Simulation summary

Crystal; Space group; Case; Method; Remark; ⁶⁹Ga quadrupole coupling constant [MHz]; net spin within the atom's Voronoi cell [electrons]
wurtzite GaN; P63mc; Fe on Ga's site next to Li on Ga's site, charge 0, spin 5/2, about C1 symmetry, nucleus: Ga with 4 N at 1.93 to 1.95 Å, 4.51 Å from the atom with the most spin; DD-PBE0 on HSE06 geometries; "the ground state is unsure; may be spin-contaminated"; 13.2; -0.004